First-principles data

Calculations on a Mn atom occupying a Ni lattice site (site 4 of 4) in MoNi9Al2 (space group No. 123) (11.1% Mn doping) with PBEsol+DMFT yield a maximum long-time d-shell magnetic moment in the paramagnetic phase of 1.901 Bohr magnetons and a maximum short-time (τ = 0) d-shell moment of 2.623 Bohr magnetons.

With PBEsol+DMFT, we obtain for Sr4Ir2CoPt (space group No. 6) a maximum long-time d-shell magnetic moment in the paramagnetic phase of 1.081 Bohr magnetons, a maximum short-time (τ = 0) d-shell moment of 1.627 Bohr magnetons and a quasiparticle mass enhancement factor m*/m_b of 2.225.

With PBEsol+DMFT, we obtain for the (110) surface of CoPt4Zn (space group P4/mmm) (5.8 Å film) a maximum long-time d-shell magnetic moment in the paramagnetic phase of 1.866 Bohr magnetons and a maximum short-time (τ = 0) d-shell moment of 2.057 Bohr magnetons.

With PBEsol+DMFT, we obtain for the (0 1 0) surface plane of Co4Ni (space group No. 71) (film 5.2 angstroms in thickness) a maximum long-time d-shell magnetic moment in the paramagnetic phase of 1.386 Bohr magnetons, a maximum short-time (τ = 0) d-shell moment of 1.793 Bohr magnetons and a quasiparticle mass enhancement factor m*/m_b of 3.571.

With PBEsol+DMFT, we obtain for the (1 0 0) surface plane of FePdNi (space group No. 107) (film 3.9 angstroms in thickness) a maximum long-time d-shell magnetic moment in the paramagnetic phase of 2.832 Bohr magnetons and a maximum short-time (τ = 0) d-shell moment of 2.948 Bohr magnetons.

Calculations on CsAgRuBr6 (space group No. 149) with PBEsol+DMFT yield a maximum long-time d-shell magnetic moment in the paramagnetic phase of 1.718 Bohr magnetons and a maximum short-time (τ = 0) d-shell moment of 2.121 Bohr magnetons.

With PBEsol+DMFT, we obtain for Co3Ni (space group Pm-3m) a maximum long-time d-shell magnetic moment in the paramagnetic phase of 0.871 Bohr magnetons, a maximum short-time (τ = 0) d-shell moment of 1.633 Bohr magnetons and a quasiparticle mass enhancement factor m*/m_b of 2.423.

Calculations on a Ti atom occupying a Nb lattice site in FeNbGe2 (space group No. 129) (1 out of 8) with PBEsol+DMFT yield a maximum long-time d-shell magnetic moment in the paramagnetic phase of 1.927 Bohr magnetons and a maximum short-time (τ = 0) d-shell moment of 2.395 Bohr magnetons.

With PBEsol+DMFT, we obtain for D022 VPd3 a maximum long-time d-shell magnetic moment in the paramagnetic phase of 0.945 Bohr magnetons and a maximum short-time (τ = 0) d-shell moment of 2.153 Bohr magnetons.

Calculations on brucite-type H2CoO2 with PBEsol+DMFT yield a maximum long-time d-shell magnetic moment in the paramagnetic phase of 2.876 Bohr magnetons and a maximum short-time (τ = 0) d-shell moment of 2.897 Bohr magnetons.

Calculations on a neutral Ca vacancy defect (site 2 of 2) in Ca2MnTaO6 (space group No. 11) (supercell of 40 atoms) with PBEsol+DMFT yield a maximum long-time d-shell magnetic moment in the paramagnetic phase of 3.854 Bohr magnetons and a maximum short-time (τ = 0) d-shell moment of 3.954 Bohr magnetons.

Calculations on LiFeHfTiO6 (space group No. 146) with PBEsol+DMFT yield a maximum long-time d-shell magnetic moment in the paramagnetic phase of 4.679 Bohr magnetons and a maximum short-time (τ = 0) d-shell moment of 4.711 Bohr magnetons.